Simulation summary

DFT (r2SCAN) predicts that the C interstitial (C_{i}) in zinc blende GeSi (ordered model, charge +1, 1 unpaired electron) has a C–Si distance to the 2 nearest Si neighbors of 1.84 Å, a force constant k of the C–Si stretch (2 nearest Si atoms) of 13.8 eV/Å², a nearest-neighbor C–Ge distance of 1.88 Å and a C–Ge stretching force constant for the nearest Ge atom of 16.4 eV/Å².